formula	theory	remark	largest Si-Cl bond length inside the adsorbate [Å]
SiCl2OCH(CH3)2 on the Si/Ti-terminated C54 TiSi2(131) surface (a < b < c setting)	rev-vdW-DF2	some starts fell apart, so it may be short-lived	2.42